According to DFT (r2SCAN), diffusion of interstitial H in Ni₃Si (space group Pm-3m) (H surrounded by 2 Ni and 1 Si at the rate-determining saddle point for three-dimensional diffusion) has a shortest H-Ni distance of 1.52 Å, a shortest H-Si distance of 1.77 Å, a distance of H from the nearest ideal Ni site of 1.40 Å and a length of H's hop of 2.44 Å.